DFT results

Crystal  Space group  Functional  Result
AgZn(SO₄)₂  C2/m, monoclinic  HSE06  high-frequency relative permittivity 3.64; n 1.91; birefringence 0.354; reflectance in the transparent region below the gap 0.097; electronic polarizability αe 16.4 Å³ per formula unit
SrAgTeF  P4/nmm, tetragonal  r2SCAN  high-frequency relative permittivity 5.67; ionic permittivity 7.69; n 2.38; birefringence 0.285; reflectance in the transparent region below the gap 0.167; electronic polarizability αe 13.2 Å³ per formula unit
MgZnS₂  Cm, monoclinic  HSE06  high-frequency relative permittivity 4.37; n 2.09; birefringence 0.037; reflectance in the transparent region below the gap 0.124; electronic polarizability αe 10.7 Å³ per formula unit
K3InP2  Ibam  r2SCAN and r2SCAN+rVV10  high-frequency relative permittivity 5.72; ionic permittivity 5.92; n 2.39; birefringence 0.281; reflectance in the transparent region below the gap 0.168; electronic polarizability αe 27.0 Å³ per formula unit